{"compound": "4H-CSi", "system": "Mg(Si)–V(Si), 4H polytype, charge +1, spin 3/2, on the quasi-cubic site of Si and the quasi-cubic site of Si, about C1 symmetry, nucleus: C with 4 Si at 1.88 to 1.90 Å, 2.94 Å from the atom with the most spin", "method": "HSE06", "remark": "a state with opposed spins is lower; the ground state is unsure", "smallest-magnitude principal value of the ¹³C hyperfine tensor [MHz]": 6.21, "principal ¹³C hyperfine coupling constant of intermediate magnitude [MHz]": 7.33, "largest-magnitude principal component of the carbon-13 HFC tensor [MHz]": 15.6, "core contribution to A_iso(¹³C) [MHz]": -3.55}